compound	space group	case	method	electron affinity (EA) [eV]
orthorhombic AIS	-	(100) surface plane, thickness t = 14.0 Å	r2SCAN+D4	4.81
GaAl4P2Sb3	Cm	(010) surface, 8.3 Å film	HSE03	4.06